Computed values

Formula & Symmetry & Method & Reflectance at 450 nm [%] & Reflectance at 550 nm [%] & Reflectance at 633 nm [%] & Reflectance at 650 nm [%] \\
\hline
Cu3MgCa2 & R-3m, #166 & r²SCAN & 49 & 77 & 82 & 83 \\